Simulation summary

CaMgHfZrN4 [P2/m] by HSE06 hybrid DFT → mean Mg–neighbor distance (6 nearest neighbors) 2.388 Å, mean Ca–neighbor distance (6 nearest neighbors) 2.407 Å